- Ti2NbMo3 (Cmmm), -1.2% biaxial strain in the (001) plane: DFT-PBEsol theoretical VBM–CBM gap 0.00 eV
- NaFeO2 (P41212): DFT-PBEsol theoretical VBM–CBM gap 1.40 eV
- Au$_{4}$Br$_{2}$ClN$_{3}$ (C2), +3% strain applied along the [100] axis: MS2 theoretical VBM–CBM gap 0.00 eV
- O$_{6}$Sn$_{2}$TiZr (P4/mmm): PBE0 theoretical VBM–CBM gap 2.90 eV